Y$_2$GaP (space group Cmcm, no. 63)
functional: r2SCAN
average interband ε₂ between 800 and 2500 nm: 8.7

Zn$_2$(O$_2$)(SeO$_4$)$_2$ (space group P2$_1$/c, no. 14)
functional: r2SCAN
shear modulus G: 10.8 GPa
E-modulus: 27.7 GPa
Poisson ratio (ν): 0.29
theoretical density: 3.66 g/cm³
incompressibility K: 20.4 GPa
universal anisotropy: 1.1

C15H12ClN3O5 (space group P21)
functional: r2SCAN+rVV10
number of electrons in occupied 2p states per C atom: 2.6
DOS-weighted average of E − E$_{VBM}$ over occupied C 2p states: -5.39 eV
number of electrons in occupied 1s states per H atom: 0.6
DOS-weighted average of E − E$_{VBM}$ over occupied H 1s states: -6.28 eV
number of electrons in occupied 2p states per O atom: 4.4
DOS-weighted average of E − E$_{VBM}$ over occupied O 2p states: -3.98 eV

ScHfAu (space group C2/m, no. 12)
functional: r2SCAN
bare Drude plasma energy: 3.25 eV
minimum Drude plasma frequency over polarization directions: 2.21 eV
energy of the lowest plasmon mode: 13.39 eV
plasmonic quality factor −ε$_1$/ε$_2$ at 633 nm: 0.08
solar absorptance at zero transmittance: 43 %
T$_{vis}$ of a 10 nm film: 28 %

AuIn (space group Cmcm, no. 63)
functional: r2SCAN
remark: metallic, and in good metals electrons carry most of the heat
ratio of bulk modulus to shear modulus: 4.31
v$_l$: 2.98 km s⁻¹
transverse elastic wave velocity v$_t$: 1.25 km s⁻¹
Debye sound velocity v$_D$: 1.42 km s⁻¹
Debye temperature θ$_D$: 153 K
minimum phonon thermal conductivity: 0.40 W/m·K

ZrNbRh$_6$ (space group P6$_3$/mmc, no. 194)
functional: r2SCAN
d$_{NN}$(Rh–Rh): 2.71 Å
Zr–Rh nearest-neighbor distance: 2.75 Å
Nb–Rh nearest-neighbor distance: 2.76 Å

Y$_4$NS$_3$ (space group I4/mmm, no. 139)
functional: r2SCAN
spectral reflectance R(λ) at 450 nm: 7 %
spectral reflectance R(λ) at 550 nm: 55 %
spectral reflectance R(λ) at 633 nm: 77 %
spectral reflectance R(λ) at 650 nm: 79 %

Rh$_5$Ir$_6$Cu (space group Immm, no. 71)
functional: r2SCAN
interband imaginary permittivity ε″ at 0.5 eV: 307
interband imaginary permittivity ε″ at 0.75 eV: 191
interband imaginary permittivity ε″ at 1 eV: 102
interband imaginary permittivity ε″ at 1.25 eV: 66
interband imaginary permittivity ε″ at 1.5 eV: 50
interband imaginary permittivity ε″ at 2 eV: 34

Ti$_2$Au$_3$ (space group P4/nmm, no. 129)
functional: r2SCAN
Ti–Au nearest-neighbor distance: 2.75 Å

Heusler TiMnCo2 (space group Fm-3m)
functional: r2SCAN
spectral reflectance R(λ) at 450 nm: 58 %
spectral reflectance R(λ) at 550 nm: 54 %
spectral reflectance R(λ) at 633 nm: 55 %
spectral reflectance R(λ) at 650 nm: 55 %

Y$_2$Ni$_3$Cu (space group P6$_3$/mmc, no. 194)
functional: r2SCAN
hyperbolic bandwidth: 0.00 eV
average interband ε₂ between 800 and 2500 nm: 49

Rh(O$_2$)F$_4$ (space group P-1, no. 2)
functional: r2SCAN+rVV10
ratio of bulk modulus to shear modulus: 1.98
v$_l$: 3.19 km s⁻¹
transverse elastic wave velocity v$_t$: 1.75 km s⁻¹
Debye sound velocity v$_D$: 1.95 km s⁻¹
Debye temperature θ$_D$: 242 K
minimum phonon thermal conductivity: 0.64 W/m·K

Cu2InF6 (space group P-1)
functional: r2SCAN+U
number of electrons in occupied 2p states per F atom: 5.6
DOS-weighted average of E − E$_{VBM}$ over occupied F 2p states: -5.73 eV

Cs$_3$SrAg$_2$(SCN)$_7$ (space group I-42m, no. 121)
functional: r2SCAN + spin-orbit coupling
r2SCAN band gap with spin-orbit coupling: 3.76 eV

In$_2$GaTiBr$_6$ (space group P-1, no. 2)
functional: r2SCAN+U+rVV10
hole effective mass at 15° from the a axis: 0.90 m0
effective mass of holes at an angle of 21° to [1−10]: 1.9 m0
hole effective mass at 9 degrees from the direction perpendicular to the ab plane: 4.2 m0

CoZnAs (space group P4/nmm, no. 129)
functional: r2SCAN
magnetic moment per atom: 0.0 μB/atom